DFT results

Compound	Space group	System	Method	Shortest Pt–S bond length, q = +2 [Å]	Shortest Pt–S bond length, q = 0 [Å]
zinc-blende ZnS	F-43m	interstitial Pt	DD-RSH-CAM	2.42	2.26